Calculated properties

## N1 Ti1 (Fm-3m, no. 225)
RPBE on r²SCAN geometries results
energy of formation: -1.52 eV per atom
measured: formation enthalpy = -334 kJ/mol

## F2 O2 W1 (Cmcm, no. 63)
optB88-vdW//rev-vdW-DF2 results
remark: not checked against measurements; has imaginary modes
energy of formation (from solid W and O₂ gas and F₂ gas): -2.63 eV per atom